Simulation summary

## Ni3Pt4Zn in I4/mmm
r²SCAN results
formation enthalpy: -0.25 eV/atom

## Ga₂V₄O₉ in C2/c
r²SCAN+U results
formation enthalpy: -2.38 eV/atom

## Sb(N₃)₃(101̄4) surface in R3̄
r²SCAN+rVV10 results
surface energy: 0.20 J/m^2

## ScMo2O6 in P21/c
r²SCAN results
total magnetic moment per atom: 0.06 μ_B/atom

## Lu₂Fe₃Al(213̄1) surface in R3̄m
r²SCAN results
surface energy: 1.78 J/m^2

## Li₈In₃(112̄0) surface in R3̄m
r²SCAN results
remark: on (11−20), next to In and Li
dissociative adsorption barrier of gas-phase H₂ (r2SCAN): 0.38 eV
r2SCAN transition-state energy for H₂ dissociation: 0.38 eV
r2SCAN dissociative adsorption energy of H₂ (adjacent fragments): -0.66 eV

## HfTaC2 in R-3m, (10-14) surface
PET-MAD, on structures that it relaxed and DFT didn't results
remark: on (10−14), O next to Hf, H to C
dissociative adsorption energy of H₂O with fragments on neighboring sites, relaxed and evaluated with a machine-learned potential: -1.03 eV

## Bi₈Te₃ in R3̄m
r²SCAN results
energy cost of the most favourable interchange of two atoms of different species: 0.14 eV

## HfZr3N2 in P-3m1, (10-11) surface
r²SCAN results
surface energy: 1.90 J/m^2

## HfRh₂Au in Fm3̄m
r²SCAN results
formation enthalpy: -0.60 eV/atom

## YAg₁₆Ga₈Al₇Se₃₂ in I4̄
HSEsol results
calculated energy gap: 1.81 eV

## zinc-blende GaN, no spin
r²SCAN+rVV10 results
calculated energy gap: 2.13 eV
measured: GaN (zincblende, F-43m): band gap = 3.3 eV (low temperature)

## AuCu3-type PrSn₃(111) surface
r²SCAN+rVV10 results
surface energy: 0.66 J/m^2

## Sc₁₇Ir₆AsO₃₆ in P1
r²SCANh results
calculated energy gap: 3.28 eV

## Nb₃C in Pmmn, isolated Cu solute atom
r²SCAN results
Cu solution enthalpy: 2.07 eV
dissolution energy of copper at saturation: 2.10 eV
ΔV per Cu atom: -4.6 Å3
change in heat of solution ΔH_sol on going from the elemental reference to saturation: 0.03 eV

## Nb5Ga3B in P63/mcm
r²SCAN results
shear modulus G: 127 GPa
Young modulus: 311 GPa

## Rb2PtTe2 in Immm, bands: hse06, direction: fastest, kelvin: 300, field: 100, length: 50
ensemble Monte Carlo (on r²SCAN's valleys corrected by HSE06) results
remark: still rising where the simulation ends
peak drift velocity vp of electrons: 0.45 10⁷ cm/s

## Ba₄In₂Te₂Se₅ in P4/mbm
HSE06 results
calculated smallest direct band-gap energy Eg,dir: 2.71 eV

## La2SbN in P21/m, (001) surface
r²SCAN results
surface energy: 0.37 J/m^2

## Cu₃TaTe₄ in P4̄3m
r²SCAN results
mean atomic volume: 26.5 Å^3/atom

## Sc₂GeTe₄ in C2/m
derived from HSE06, and from the study of doping limits (r²SCAN, against HSE06's band edges) results
energy difference between the n-type and p-type doping limits: -0.20 eV

## Nd3Pd5Sn5 in C2/m, (001) surface
r²SCAN results
surface energy: 1.00 J/m^2

## CuZn₂InSe₄ in I4̄2m
r²SCAN+rVV10 results
{001} Wulff area fraction: 2.5 %

## Mg₂Rh₃Ga in Cmmm
r²SCAN results
total magnetic moment per atom: 0.00 μ_B/atom

## Si₂BAs in I4̄2d, Niᵢ
the study of a defect (r²SCAN, against HSE06's band edges) results
ΔHf of the defect at EF = E_VBM + Eg/2 in its most favorable growth limit: 2.27 eV
formation energy of the interstitial with the Fermi level at midgap, referenced to the pure element: 1.21 eV

## NbPd6Ag in P4/mmm
r²SCAN results
compression modulus: 179 GPa

## Bi4CdTe7 in P-3m1, (0001) surface
r²SCAN+rVV10 results
surface energy: 0.16 J/m^2

## BaZrTe₃ in Pnma
Slack's formula on r²SCAN+rVV10's elastic constants results
κL (Slack, 300 K): 1.6 W m⁻¹ K⁻¹

## HfGe15Te8Se8 in P1
r²SCAN results
calculated density: 5.60 g/cm^3
formation energy ΔEcp relative to the most competing phases: 134 meV per atom
E_coh: 3.35 eV/atom

## zincite (ZnO), (101̄0) face
the study of adsorption in HSE06+D4 (starting from r²SCAN's structures) results
remark: at this coverage
H adsorption energy (HSE06+D4): 0.31 eV

## CaBi₆O₄(PO₄)₄ in P1̄
r²SCAN+rVV10 results
formation enthalpy: -2.16 eV/atom

## Y₅Pb₃(101̄2) surface in P6₃/mcm
r²SCAN results
work function: 3.62 eV